Formula & Functional & Remark & Result \\
\hline
amorphous Ba$_{0.7}$B$_{0.3}$O$_{1.15}$/Si interface & r2SCAN & a learned potential made the glass; this method failed its lab check & dielectric film density 4.617 g/cm^3; optical dielectric constant of the insulator 3.064 \\
trigonal SrZn$_2$As$_2$ (10$\bar{1}$1) on top of cubic MgO (100) & r2SCAN+rVV10 with HSE06 band edges & - & valence band offset (SrZn$_2$As$_2$ relative to MgO) 3.18 eV; conduction band offset (SrZn$_2$As$_2$ relative to MgO) -2.43 eV \\